First-principles data

* bare Co(0001), surface Co atom (bonded to 9 Co, and to N of the adsorbate; 0.2 Å above the adsorbate-free surface's top heavy atom; one of 2 alike) beside the adsorbed product of the step SiH3(NiPr2) → SiH3* + NiPr2*, coverage 1.19 per nm²: r2SCAN on r2SCAN+rVV10 geometries (remark: the product may have lower forms) ground-state partial charge on Co from Bader analysis 0.20 e, q_Bader(Co) with the core hole (hole charge included) 0.07 e, ground-state spin moment on the cobalt atom 1.88 Bohr magnetons, site-resolved Co spin moment after core-hole creation 0.55 Bohr magnetons